Simulation summary

Within DFT-r2SCAN, the neutral Pd vacancy (V_Pd) (site 1 of 3) in PtPd₅Si₃ [#38] (periodic cell with 36 atoms) is found to have a mean radial displacement of the defect's first coordination shell (positive outward) of -0.057 Å and a greatest distance moved by any host atom of 0.220 Å.